First-principles data

| compound | system | functional | remark | electromechanical coupling factor kt² [%] |
|---|---|---|---|---|
| wz-AlN:Mg,Zr with 16.7% Mg and 16.7% Zr as percentages of all cation sites | (0001)-oriented film at +2% biaxial strain, single Al32Mg8Zr8N48 special quasirandom structure | r2SCAN meta-GGA | the same calculation in r2SCAN+rVV10 missed its lab check | 27.0 |
| w-AlN:Sc with Sc at 16.7% of cation sites, located in every other (0001) cation plane | fully relaxed Al40Sc8N48 supercell | r²SCAN+rVV10 | this method missed its lab check | 10.6 |
| wz-AlN:Be,Si with 8.33% Be and 8.33% Si as percentages of all cation sites | fully relaxed Al40Be4Si4N48 supercell, one special quasi-random structure | HSE06 hybrid DFT | the same calculation in r2SCAN+rVV10 missed its lab check | 6.0 |
| wurtzite GaN with La on 41.7% of the cation sites | stress-free, one quasi-random Ga28La20N48 cell | DFT (PBEsol) | not checked against measurements | 5.1 |
| Sc-doped wurtzite GaN (16.7% of cations replaced), dopants in full columns along [0001] | fully relaxed Ga40Sc8N48 supercell | DFT (PBEsol) | not checked against measurements | 4.0 |
| wz-GaN:Zn,Ge with 8.33% Zn and 8.33% Ge as percentages of all cation sites | fully relaxed Ga40Zn4Ge4N48 supercell, one special quasi-random structure | DFT (PBEsol) | not checked against measurements | 1.3 |
| wurtzite Ga0.75Sc0.25N with B on 4.17% of the cation sites | stress-free, one quasi-random Ga34Sc12B2N48 cell | HSE06 hybrid DFT | not checked against measurements | 6.2 |
| wz-GaN:Mg,Si with 4.17% Mg and 4.17% Si as percentages of all cation sites | fully relaxed Ga44Mg2Si2N48 supercell, one special quasi-random structure | r2SCAN meta-GGA | not checked against measurements | 1.5 |
| wurtzite Al0.75Sc0.25N with O on 6.25% of the anion sites and compensating vacancies on 2.08% of the cation sites | (0001) film at +3% biaxial strain, one quasi-random Al35Sc12N45O3 cell | r²SCAN+rVV10 | this method missed its lab check | 29.2 |
| wz-GaN:Zn,Zr with 8.33% Zn and 8.33% Zr as percentages of all cation sites | (0001)-oriented film at 0% biaxial strain, single Ga40Zn4Zr4N48 special quasirandom structure | DFT-LDA | not checked against measurements | 3.9 |
| wz-AlN:Zn,Sn with 4.17% Zn and 4.17% Sn as percentages of all cation sites | fully relaxed Al44Zn2Sn2N48 supercell, one special quasi-random structure | HSE06 hybrid DFT | the same calculation in r2SCAN+rVV10 missed its lab check | 6.8 |
| wurtzite AlN with Zr on 18.8% of the cation sites and compensating vacancies on 6.25% of the cation sites | stress-free, one quasi-random Al36Zr9N48 cell | r²SCAN+rVV10 | this method missed its lab check | 9.2 |
| wurtzite AlN doped with 16.7% Lu on the cation sites | (0001)-oriented film at -3% biaxial strain, single Al40Lu8N48 special quasirandom structure | DFT (PBEsol) | the same calculation in r2SCAN+rVV10 missed its lab check | 4.1 |
| wz-Zn0.67Mg0.33O with La and compensating vacancies on 12.5% and 6.25% of the cation lattice sites, respectively | fully relaxed Zn23Mg16La6O48 supercell, one special quasi-random structure | r²SCAN+rVV10 | not checked against measurements | 10.8 |
| wurtzite GaN with Sc on 29.2% of the cation sites | stress-free, one quasi-random Ga34Sc14N48 cell | r²SCAN+rVV10 | not checked against measurements | 7.9 |
| wurtzite Ga0.75Sc0.25N doped with 16.7% In on the cation sites | fully relaxed Ga28Sc12In8N48 supercell, one special quasi-random structure | DFT-LDA | not checked against measurements | 7.6 |
| wz-Al0.67Sc0.33N:Ca,Si with 4.17% Ca and 4.17% Si as percentages of all cation sites | fully relaxed Al28Sc16Si2Ca2N48 supercell, one special quasi-random structure | HSE06 hybrid DFT | the same calculation in r2SCAN+rVV10 missed its lab check | 19.4 |
| wurtzite GaN with Be on 25% of the cation sites and Sn on 25% of the cation sites | stress-free, one quasi-random Ga24Be12Sn12N48 cell | DFT (PBEsol) | not checked against measurements | 2.8 |
| wurtzite AlN doped with 33.3% Gd on the cation sites | fully relaxed Al32Gd16N48 supercell, one special quasi-random structure | HSE06 hybrid DFT | the same calculation in r2SCAN+rVV10 missed its lab check | 10.3 |
| wurtzite Al0.75Sc0.25N with 8.33% of the anions replaced by As | fully relaxed Al36Sc12N44As4 supercell, one special quasi-random structure | DFT (PBEsol) | the same calculation in r2SCAN+rVV10 missed its lab check | 15.4 |
| wz-ZnO:Na,Al with 8.33% Na and 8.33% Al as percentages of all cation sites | fully relaxed Zn40Na4Al4O48 supercell, one special quasi-random structure | r²SCAN+rVV10 | not checked against measurements | 10.0 |
| wz-AlN:Mg,W with 12.5% Mg and 4.17% W as percentages of all cation sites | fully relaxed Al40Mg6W2N48 supercell, one special quasi-random structure | DFT (PBEsol) | the same calculation in r2SCAN+rVV10 missed its lab check | 12.1 |
| Sc-doped wurtzite GaN (50% of cations replaced), dopants in full columns along [0001] | fully relaxed Ga24Sc24N48 supercell | r²SCAN+rVV10 | not checked against measurements | 19.7 |
| wurtzite BeO with Mg on 16.7% of the cation sites | stress-free, one quasi-random Be40Mg8O48 cell | r2SCAN meta-GGA | not checked against measurements | 3.3 |
| wz-AlN with Zr and compensating vacancies on 6.25% and 2.08% of the cation lattice sites, respectively | (0001)-oriented film at +1% biaxial strain, single Al44Zr3N48 special quasirandom structure | r2SCAN meta-GGA | the same calculation in r2SCAN+rVV10 missed its lab check | 13.6 |
| wurtzite-type Al0.67Sc0.33N doped with titanium on 2.08% of the cation sites and carbon on 2.08% of the anion sites | fully relaxed Al31Sc16TiCN47 supercell, one special quasi-random structure | r²SCAN+rVV10 | this method missed its lab check | 22.2 |
| wz-ZnO:Li,Al with 16.7% Li and 16.7% Al as percentages of all cation sites | fully relaxed Zn32Li8Al8O48 supercell, one special quasi-random structure | r2SCAN meta-GGA | not checked against measurements | 9.2 |
| wurtzite AlN doped with 50% Ga on the cation sites | fully relaxed Al24Ga24N48 supercell, one special quasi-random structure | r2SCAN meta-GGA | the same calculation in r2SCAN+rVV10 missed its lab check | 2.9 |
| wurtzite Al0.67Sc0.33N doped with 16.7% Ga on the cation sites | fully relaxed Al24Sc16Ga8N48 supercell, one special quasi-random structure | r²SCAN+rVV10 | this method missed its lab check | 17.9 |
| wurtzite GaN with Zn on 16.7% of the cation sites and Zr on 16.7% of the cation sites | (0001) film at +2% biaxial strain, one quasi-random Ga32Zn8Zr8N48 cell | r2SCAN meta-GGA | not checked against measurements | 12.0 |
| wurtzite AlN with Mg on 4.17% of the cation sites and Ti on 4.17% of the cation sites | stress-free, one quasi-random Al44Mg2Ti2N48 cell | r²SCAN+rVV10 | this method missed its lab check | 7.8 |
| wurtzite GaN with substitutional Zn on 18.8% of cations, charge-compensated by N vacancies on 6.25% of the N sublattice | fully relaxed Ga39Zn9N45 supercell, one special quasi-random structure | DFT (PBEsol) | not checked against measurements; the gap is narrow, which makes responses unsure | 2.0 |